Ru$_{2}$GeGa in P4/mmm | DFT (r2SCAN) | resistivity times mean free path, ρλ (in the basal plane) 8.634 10⁻¹⁶ Ω m² | resistivity times mean free path, ρλ (along c) 8.733 10⁻¹⁶ Ω m²
bismuth oxyselenide in I4/mmm, +1% strain applied along the [100] axis | DFT (r2SCAN) | energy relative to the unstrained cell 0.759 meV/atom | uniaxial stress, positive in tension 1.289 GPa
SrPd$_{2}$P$_{4}$ in I4/mmm | DFT-PBEsol | density of states within about 0.2 eV of the Fermi level 0.179 states/eV per atom | shear modulus (Hill average) 35.50 GPa | Young's modulus (Hill average) 95.75 GPa | elastic constant C11 189.3 GPa | elastic constant C12 51.77 GPa | elastic constant C13 78.14 GPa
HfSn3S3Se5 in P3m1, +1.5% uniaxial strain along [11-20] | HSEsol | computed band gap 1.0 eV
Zr$_{5}$TaSi$_{4}$ in P4/m | PET-OMAD-S (machine-learned potential) | volume 18 Å³ per atom
La$_{2}$ScGe$_{2}$ in Immm | DFT-PBEsol | resistivity at 300 K 53 μΩ cm
Rb$_{3}$BAs$_{2}$ in C2/c, under 1.5 GPa pressure | hybrid DFT (HSE06) | lowest optical phonon at the zone centre (negative if imaginary) 46.33 cm⁻¹
Li2Be2PBi in P4mm | DFT-PBEsol (remark: without LO-TO splitting) | highest zone-center phonon frequency 523 cm⁻¹
V$_{5}$Al in Cmmm, in the unit cell of Nb$_{5}$Al | hybrid DFT (HSE06) (remark: without LO-TO splitting) | highest zone-center phonon frequency 294 cm⁻¹
ordered GaAs$_{0.4}$Sb$_{0.6}$ in I$\bar{4}$m2 | PET-OMAD-S (machine-learned potential) | formation energy -0.2 eV per atom
La$_{2}$YO$_{3}$ in P$\bar{3}$m1, +2.4% isotropic strain within the (0001) plane | DFT (LDA) | volume 15 Å³ per atom
AcKSe$_{2}$ in R$\bar{3}$m | DFT (r2SCAN) (remark: without LO-TO splitting) | highest zone-center phonon frequency 147 cm⁻¹
In$_{3}$Te$_{4}$ in R$\bar{3}$m, -0.75% strain applied along the [1$\bar{1}$00] axis | HSE06+D3(BJ) | volume 29 Å³ per atom
double perovskite Ba$_{2}$ScNbO$_{6}$ | hybrid DFT (HSE06) | computed band gap 4.2 eV
V$_{4}$CoAg in P4/mmm, in the unit cell of Ti$_{4}$CoAg | DFT-PBEsol | density of states within about 0.2 eV of the Fermi level 1.587 states/eV per atom | spin polarisation near the Fermi level 36.67 % | largest spin moment on one atom 1.006 μB
SnTi$_{2}$CGe$_{2}$ in I$\bar{4}$m2 | hybrid DFT (HSE06) (remark: doubtful: it relaxed to a cell whose proportions differ from the given one's by over 8%; without LO-TO splitting) | highest zone-center phonon frequency 537 cm⁻¹